1. monoclinic ordered Zr0.5Ti0.5SnS4 (space group C2/m, #12): GW (G0W0@PBE) calculated lowest direct band-gap energy E_dir 0.799 eV